| Compound | Symmetry | Case | Theory | Remark | Hole effective mass (harmonic mean over directions) [m_0] |
|---|---|---|---|---|---|
| Y2ScInF12 | I-42m | - | r2SCAN | doubtful | 3.832 |
| WMoSeTe3 | C2/m | sheet, 1 layer | rev-vdW-DF2 | doubtful | 0.574 |
| ordered Cs0.5Na1.5O | C2/m, #12 | - | LDA | doubtful | 4.308 |
| Na2Li2InVO6 | Cm, #8 | - | PBE+U | doubtful | 8.359 |